Simulation summary

Y<sub>2</sub>Al (Pnma) by GGA-PBEsol → volume 26 Å³/atom
Y3Cu (P4/mmm), (110) surface, 12.2 Å film by HSE (remark: doubtful: it includes the strain energy of another functional's geometry) → surface energy 1.0 J/m2
Y3PO3 (P-1) by DSH → computed widest gap near the Fermi level 2.429 eV, computed gap between filled and empty levels 2.429 eV
HfSe<sub>2</sub>, Te substituting for Se (TeSe) in a sheet, substitution level 1/32 by HISS → ionization energy 6.4 eV
PtNi3Si4 (P21/m), (010) surface, 8.5 Å film by r2SCAN+rVV10 (remark: doubtful: it includes the strain energy of another functional's geometry) → surface energy 2.1 J/m2
Ti3AlO (Cmcm), (110) surface, 11.6 Å film by r2SCAN+D3(BJ) → work function 3.5 eV
CdCoOS (P4/nmm) by r²SCAN (remark: doubtful) → volume 16 Å³/atom
H-type La2Si2O7 (P-1), neutral Si vacancy (site 1 of 4), 44-atom cell, from the pure elements by LDA (remark: doubtful: it includes the strain energy of another functional's geometry) → defect formation energy 12.0 eV
YFeC (P4<sub>2</sub>/mmc), La substituting for Y (LaY), substitution level 1/8 by MACE-MPA-0 (machine-learned potential) → substitution energy 0.5 eV
AuNiSb(110) surface (F-43m), t<sub>film</sub> = 6.4 Å by r²SCAN → work function 4.8 eV
Zr<sub>2</sub>TaNb<sub>3</sub>N<sub>6</sub> (Pm), O substituting for N (ON) (next to 3 Nb and 3 Zr), substitution level 1/12 by HSE → substitution energy -1.3 eV
MgPbF6 (R-3), (11-20) surface, 5.3 Å film by HSE → electron affinity 6.2 eV
CsRb<sub>3</sub>Pd<sub>2</sub>Se<sub>4</sub> (Cm) by GGA-PBEsol → bulk modulus 29 GPa
Sc2Ga3AlN6 (C2/m), (100) surface, 4.5 Å film by r2SCAN+SOC → ionization energy 3.2 eV
Sc<sub>2</sub>AsSe (P6<sub>3</sub>/mmc) by GGA-PBEsol → density of states within about 0.4 eV of the Fermi level 0.411 states/eV per atom
Ca<sub>4</sub>Ni (R-3m) by r2SCAN+rVV10 → density of states within about 0.4 eV of the Fermi level 0.682 states/eV per atom
Ca<sub>7</sub>CuPt<sub>2</sub>O<sub>12</sub> (C2), N substituting for O (NO) (site 3 of 6), substitution level 1/24 by GGA-PBEsol → computed widest gap near the Fermi level 1.619 eV, computed gap between filled and empty levels 0.249 eV
HfTi<sub>3</sub>Pd<sub>2</sub>(110) surface (P4mm), t<sub>film</sub> = 6.6 Å by r²SCAN → density of states within about 0.2 eV of the Fermi level 1.228 states/eV per atom
HfTa<sub>5</sub>W<sub>6</sub> (C2/m), neutral Ta on the W site (TaW) (14-fold site), calculated in a cell of 24 atoms by HSE → density of states within about 0.4 eV of the Fermi level 0.747 states/eV per atom
BaSr<sub>2</sub>Ca<sub>4</sub>(11-20) surface (P3m1), t<sub>film</sub> = 10.0 Å by HISS → work function 2.6 eV
Sr<sub>3</sub>Pd<sub>2</sub>Cd<sub>2</sub> (Immm) by GGA-PBEsol (remark: doubtful: it relaxed to a cell whose proportions differ from the given one's by over 8%) → volume 28 Å³/atom
Ta3Nb4Mn (P4/mmm), (110) surface, 6.8 Å film by HSE → computed band gap 0.0 eV
TiNbCo<sub>5</sub>Al (P4/mmm), neutral vacant Al site (VAl), calculated in a cell of 32 atoms by GGA-PBEsol → density of states within about 0.4 eV of the Fermi level 0.781 states/eV per atom, spin polarisation near the Fermi level -27.51 %, net spin moment of the cell 5.151 μB, largest spin moment on one atom 0.850 μB
Pt (Fm-3m), Sn substituting for Pt, 1 in 27 by r²SCAN → lattice constant a 3.952 Å, mean distance from the doped site to its 12 nearest neighbours 2.792 Å, change in volume per atom 0.878 %